Simulation summary

With PBEsol+DMFT, we obtain for a (001) film of IrNiO4 (about 10 Å thick (on the ordered crystal's own axes)) a long-time d-shell moment in the paramagnet (maximum over sites) of 0.788 μB, a largest instantaneous d-shell magnetic moment of 1.437 μB and a quasiparticle mass enhancement of 2.247. With HSE, we obtain for an iridium substitutional on aluminum (Ir_Al) in β-aluminium titanate (Cmcm) (1 in 12) a lattice constant a of 3.631 Å, a unit-cell edge length b of 9.363 Å, a c-axis length of 9.639 Å, an average of the 6 shortest interatomic distances from the doping site of 2.028 Å and a ΔV_atom/V_atom of 1.389 %.